Computed values

Cu2AgAsS4(100) surface (I-4); r2SCAN; ionization potential: 5.21 eV
V4BS8 (F-43m), j: 0.32, double counting: fixed, bands: pbesol, kelvin: 600; PBEsol+DMFT at 600 K with J = 0.32 eV and a fixed double counting, paramagnetic; PM-state E_gap (DMFT): 0.0 eV; DMFT mass enhancement: 1.40; Sommerfeld constant per formula unit calculated within DMFT: 27.2 mJ/(mol K²); largest screened local moment along one axis from paramagnetic DMFT: 0.36 μB; largest equal-time local moment along one axis in DMFT: 1.71 μB
FeTlO3 (R3m); HSE06; calculated smallest valence-to-conduction band separation at the same k-point: 2.55 eV
RbAgSnBi2 (I-4m2); r2SCAN; magnetic moment: 0.00 μ_B/atom
ZrNiN2 (P3m1); r2SCAN; magnetic moment: 0.01 μ_B/atom
CoMn4Ge (Cmmm); r2SCAN; bulk modulus K: 110 GPa
VSr3O5 (P4/nbm); r2SCAN+U; density ρ: 5.11 g cm⁻³; E_hull (compound itself excluded from the hull): 14 meV per atom
Ni2Bi2O5 (C2/m); r2SCAN+U+rVV10; calculated smallest valence-to-conduction band separation at the same k-point: 1.62 eV
Fe4GaS8 (F-43m); PBEsol; ΔEf: -0.53 eV atom⁻¹
triphosphorus pentanitride (P21/c); r2SCAN; modulus of rigidity (G): 86 GPa; Young's modulus: 195 GPa
Ti5Na2Se8 (C2/m); r2SCAN; density ρ: 4.83 g cm⁻³; cohesive energy per atom: 4.39 eV atom⁻¹; total density of states (TDOS) at EF: 0.329 per eV per atom
K2Mg3Pb2 (Ibam); r2SCANh; ΔEf: -0.20 eV atom⁻¹
ZrZnN2(100) surface (Pna21); r2SCAN; surface energy: 1.60 J m⁻²
NaCl-type chromium monotelluride(100) surface; r2SCAN; surface energy: 0.39 J m⁻²
VGaFe2O6 (Pna21); r2SCAN+U; ΔEf: -2.02 eV atom⁻¹
ZrPd2CoO6 (P-1); r2SCAN+U; V/N: 11.0 Å³ per atom
YAu3O6 (P-1); r2SCAN; density ρ: 9.43 g cm⁻³; E_hull (compound itself excluded from the hull): 33 meV per atom; cohesive energy per atom: 4.22 eV atom⁻¹; total density of states (TDOS) at EF: 0.10 per eV per atom
LaCu2InO5 (P-1); r2SCAN; density ρ: 6.28 g cm⁻³; E_hull (compound itself excluded from the hull): 53 meV per atom; cohesive energy per atom: 4.99 eV atom⁻¹
Ti7Ge (C2/m); r2SCAN; magnetic moment: 0.00 μ_B/atom
Si2CO2 (P21); r2SCAN+rVV10; magnetic moment: 0.00 μ_B/atom
Mo4Fe5Mg3O16 (P-1); r2SCAN+U (remark: the magnetic order is undecided); magnetic moment: 0.36 μ_B/atom
GaGeSi2N5 (P21/m); r2SCAN; ΔEf: -0.75 eV atom⁻¹
SnMg2GeP4 (I-4); r2SCAN; magnetic moment: 0.00 μ_B/atom
WSc2 (I4/mmm); r2SCAN; ΔEf: 0.36 eV atom⁻¹